Computed values

formula	symmetry	system	theory	remark	result
Li2O2	C2/m	point defect F_O	DD-RSH-CAM	further charges may be stable	transition level above valence band (0/-1) 4.16 eV; transition level below conduction band (0/-1) 3.90 eV
CuPN2	I-42d	point defect Cu_i	DD-RSH-CAM	further charges may be stable	transition level above valence band (+1/-1) 3.99 eV; transition level below conduction band (+1/-1) 0.14 eV
norsethite BaMgC2O6	R-3c	point defect Tb_Ba	HSE06	further charges may be stable; 4f levels left out	transition level above valence band (+1/-1) 4.70 eV; transition level below conduction band (+1/-1) 1.58 eV; transition level above valence band (-1/-2) 5.56 eV; transition level below conduction band (-1/-2) 0.72 eV; transition level above valence band (-2/-3) 5.64 eV; transition level below conduction band (-2/-3) 0.64 eV
β-B2O3	Cmc2_1	point defect V_B	r2SCAN with HSE06 band edges	-	transition level above valence band (+2/+1) 0.89 eV; transition level below conduction band (+2/+1) 9.74 eV; transition level above valence band (+1/0) 1.55 eV; transition level below conduction band (+1/0) 9.09 eV; transition level above valence band (0/-1) 2.10 eV; transition level below conduction band (0/-1) 8.54 eV
Cd3O2S	Cc	point defect V_S	r2SCAN with HSE06 band edges	further charges may be stable	transition level above valence band (+2/+1) 1.09 eV; transition level below conduction band (+2/+1) 0.05 eV; transition level above valence band (+1/0) 1.13 eV; transition level below conduction band (+1/0) 0.01 eV
chalcopyrite MgSiAs2	-	point defect Si_i	r2SCAN with HSE06 band edges	further charges may be stable	transition level above valence band (+2/0) 0.56 eV; transition level below conduction band (+2/0) 1.25 eV
tetragonal GeO2	-	F_O–V_O	HSE06	at or just beyond a band edge in HSE06	transition level above valence band (0/-1) 3.95 eV; transition level below conduction band (0/-1) -0.21 eV
corundum (Al2O3)	-	point defect N_O	HSE06	-	transition level above valence band (+3/+2) 0.97 eV; transition level below conduction band (+3/+2) 7.14 eV; transition level above valence band (+2/+1) 1.11 eV; transition level below conduction band (+2/+1) 7.00 eV; transition level above valence band (+1/0) 1.27 eV; transition level below conduction band (+1/0) 6.84 eV